{"compound": "Ni2CuAl", "space_group": "I-4m2", "method": "r²SCAN", "a-axis lattice constant [angstrom]": 3.569, "lattice parameter c [angstrom]": 7.097, "density [g/cm3]": 7.637, "⟨d_NN⟩ [angstrom]": 2.517}
{"compound": "Rb₂SnCl₆", "space_group": "P3̄m1", "method": "HSE", "a-axis lattice constant [angstrom]": 7.200, "lattice parameter c [angstrom]": 6.296, "density [g/cm3]": 2.951, "⟨d_NN⟩ [angstrom]": 2.684, "mean separation ⟨d⟩ between rubidium and its 15 closest neighbors [angstrom]": 3.843}